Computed values

1. Mg4Au2Zn in R-3m, neutral Au vacancy, 28-atom cell: DFT (PBEsol) DOS within ~0.4 eV of E_F 0.336 states/eV per atom
2. CaNi₄O₈ in R3̄m, S substitutional on O (S_O) (site 1 of 2), substitution level 1/16: PBEsol+DMFT largest local d moment surviving at long times in the paramagnet 1.795 μB, largest instantaneous d-shell magnetic moment 1.854 μB
3. Ge₈Si₃Sn₃ in Cm, Al substitutional on Ge (Al_Ge) (site 5 of 8), substitution level 1/16: BEEF-vdW (remark: doubtful: it includes the strain energy of another functional's geometry) substitution energy E_sub 0.03 eV
4. Nb₂Pd(1 0 0) surface in Fmmm, 5.4-Å-thick slab: DFT (PBEsol) workfunction 3.97 eV
5. Ga₃GeSc₄ in Pmm2, neutral vacant Sc site (Va_Sc) (next to 5 Ga and 2 Ge), 32-site supercell, all Δμ = 0 relative to the elemental phases: MACE-MPA-0 (machine-learned potential) formation enthalpy 2.67 eV
6. SbTeCl in P3m1, neutral Te-on-Cl antisite, 27-atom cell: r2SCAN+D3(BJ) avg. 1NN radial relaxation around the defect (+ outward, − inward) -0.075 Å, largest displacement of a host atom 0.087 Å
7. Co₃GaMg₂, (101̄0)-oriented film, thickness ≈ 8 Å, indices referred to the ordered cell: r2SCAN meta-GGA (remark: doubtful) workfunction 3.84 eV
8. Hf5C4N in C2/m: HSE06 hybrid DFT DOS within ~0.4 eV of E_F 0.122 states/eV per atom
9. B₅N₄P in Imm2, neutral Li at an interstitial site (Liᵢ), 70-site supercell, all Δμ = 0 relative to the elemental phases: DFT (PBEsol) (remark: doubtful: the cell isn't fully relaxed) formation enthalpy 4.59 eV
10. Hf₅Zn(1 1 0) surface in P4/mmm, 8.9-Å-thick slab: DFT (PBEsol) DOS within ~0.2 eV of E_F 1.349 states/eV per atom
11. Al₄CuMo₈Nb₂Pt in Cm: PET-OMAD-S (machine-learned potential) bulk modulus B 202 GPa
12. LuTlPo2 in R-3m, (11-20) surface, 13.2 Å film: optB88-vdW surface energy σ 0.53 J/m2